First-principles data

When H6VO3F3 in R3m is calculated with r2SCAN, the maximum local spin moment is 1.547 μB.

We ran HSE06 on Ti4Mo3 in Cm (-1% biaxial strain in the (010) plane) and found that its density of states within about 0.2 eV of the Fermi energy is 0.744 states/eV per atom, its energy relative to the unstrained structure is 3.131 meV per atom and its mean in-plane stress (negative in compression) is -3.149 GPa.

We ran LDA on Al4In2AsPSb4 in Cm (remark: doubtful: it includes the strain energy of another functional's geometry) and found that its heat of formation is -0.2 eV per atom.

We ran r2SCAN on Ga4CdAs4Se in Cm and found that its heat of formation is -0.5 eV per atom.